Computed values

Calculations on the reaction O-H* + HfCp2Cl2 → O-Hf(C5H5)Cl2* + CpH (HfCp2Cl2 = dichlorobis(cyclopentadienyl)hafnium) at a full inhibitor layer of bis(dimethylamino)dimethylsilane (bound by SiMe2(NMe2)2 + H* → SiC4H12N* + C2H7N; 2.1 per nm²) on amorphous SiO2 surface with an OH density of 4.1 nm⁻² (at a gas pressure of 10 Pa, in a 1.45 nm² simulation cell) with transition-state theory on rev-vdW-DF2//r2SCAN+rVV10 (remark: not checked against measurements; one patch of a glass that a learned potential made; the slab has a lower form; with estimated vibrations) yield a common logarithm of the forward reaction rate coefficient (per second, from the adsorbed state) at 250 °C of -12.5. With r2SCAN ΔSCF on r2SCAN+rVV10 geometries, we obtain for a C atom (bonded to 2 Ni and 3 Al of the surface) of reacted CF (split into C (on Al and Ni) and F (on Al)) on bare NiAl (110) substrate (surface coverage 1.08 nm⁻²) (remark: its lab check passed, but had no case like this; other products may be lower) a BE(C 1s) relative to the Fermi edge with single-line experimental calibration of 282.44 eV.